Calculated properties

PBE0-D3(BJ)//ωB97X-D3(BJ) predicts that the gas-phase dissociative electron attachment e⁻ + B(O)Me → BMe + O⁻ (remark: not checked against measurements) has an Eth (thermochemical, 0 K) of 7.90 eV. r2SCAN predicts that CoLuC2 (space group Amm2) (r2SCAN-relaxed structure, a < b < c) has a ρλ along the a axis at constant λ of 13.5 ×10⁻¹⁶ Ω m², a ρ₀λ product along b (constant mean free path approximation) of 32.1 ×10⁻¹⁶ Ω m², a resistivity–mean free path product for transport along c, constant-λ approximation of 26.9 ×10⁻¹⁶ Ω m² and a resistivity × mean free path (constant MFP, based on direction-averaged conductivity) of 21.1 ×10⁻¹⁶ Ω m². r2SCAN-D4/SMD//B3LYP-D4 predicts that aq. HO2⁻ oxidation of GeH(OH)2-SiH3 (Ge-Si bond, cluster model for SiGe) (stepwise oxidative pathway, 1 M etchant, 3 added explicit waters) (remark: this method missed its lab check) has a ΔGRC relative to isolated reactants (T = 25 °C) of 2.6 kJ/mol, a ΔG_TS1 relative to the sum of the isolated reactants (Si–O bond making, T = 25 °C) of 15.2 kJ/mol, a free energy of the intermediate before bond cleavage with respect to the isolated reactants at 25 °C of -0.4 kJ/mol, a Gibbs energy of the second transition state relative to the separated reactants (Ge-O forms, Ge-Si breaks and O-O breaks, 25 °C) of -7.0 kJ/mol and a free energy of the product complex with respect to the isolated reactants at 25 °C of -465.2 kJ/mol. HSE06 on r2SCAN geometries predicts that a Ga atom (with a share of the trapped electrons; neighbours O at 1.85, 1.87 and 1.90 Å; nearest metal In at 2.79 Å; 1.66 Å from the defect) at an O vacancy holding one H (charge -1; as H on metal; the missing O was bonded to 4 In; nearest metals Ga at 1.7 Å, In at 1.7 Å, In at 1.8 Å, In at 3.2 Å and Zn at 3.6 Å) in amorphous In-Ga-Zn oxide (In:Ga:Zn = 4:1:1) (remark: such values missed their lab check; a learned potential made the glass; it may ionize in a larger cell; metals trap two of the electrons, and in HSE06 such forms are almost never as stable as charge +1; the sign means little, as η is near 1) has a ⁷¹Ga C_Q of 10.1 MHz and a η (EFG) of 0.91. CCSD(T) with measured sublimation enthalpies predicts that the reaction Ru(cymene)(tmm)(g) + 7/2 chd(g) → Ru(s) + 35/6 C6H6(g) + 13/2 H2(g) (chd: 1,3-cyclohexadiene, cymene: p-cymene, tmm: trimethylenemethane) has an enthalpy of reaction at 298 K of -0.28 eV. LAK + defect scattering theory predicts that off-center O on Pd's site in PdSi (palladium monosilicide) (space group Pnma) (remark: not checked against measurements) has an isotropic average of the dilute-limit defect resistivity per at.% of 25.7 μΩ cm per at.%. r2SCAN on r2SCAN+rVV10 geometries predicts that one H2 molecule in borosilicate glass (BSG) with 4 B atoms per 15 Si atoms (Si30B8O72 cell) (passing through a ring of 7 Si, 3 B and 10 O at one periodic cell's bottleneck, centred 2.49 Å from the nearest atom of the undisturbed structure, closest contact 2.40 Å between H of the gas and O of the glass) (remark: not checked against measurements; the glass is a bond-switching model; one of the path's saddles is unconfirmed, so the barrier may be too low) has an activation energy of permeability (peak of the lowest-barrier path across the glass, gas-phase reference) of 0.17 eV and a diffusion barrier (highest point on the lowest-barrier path through the glass, relative to the lowest-energy site) of 0.22 eV. ωB97X-D3(BJ) predicts that gaseous Si(allyl)Cl3⁻ (doublet, anion of: (allyl)trichlorosilane) has a center-to-ligand d_min(Si–C) of 1.905 Å, a longest Si–C distance from the central atom to a ligand of 3.777 Å, a center-to-ligand d_min(Si–Cl) of 2.122 Å, a longest Si–Cl distance from the central atom to a ligand of 2.289 Å, a minimum bond angle θ(Cl–Si–Cl) of 98 degrees and a largest Cl–Si–Cl bond angle of 158 degrees.